Calculated properties

Formula; Space group; System; Theory; Remark; Result
SmNi2Sb2; P4/nmm; -; HSE; not the ground state; "density of states within about 0.2 eV of the Fermi level 0.421 states/eV per atom; spin polarisation near the Fermi level 13.20 %; largest spin moment on one atom 5.825 μB"
AuAg4In; -; (100) slab, ca. 13 Å thick, in the ordered crystal's own setting; r²SCAN; -; density of states within about 0.2 eV of the Fermi level 0.269 states/eV per atom